DFT results

bare Mo(110), RuO4 adsorbed, 1.12 nm² cell by r²SCAN+rVV10 → nearest-neighbour distance from the molecule's O to surface Mo 1.83 angstrom, nearest-neighbour distance from the molecule's Ru to surface Mo 2.56 angstrom, maximum adsorption-induced Ru–O bond stretching in the molecule 18 %, Bader charge of the adsorbate -2.75 e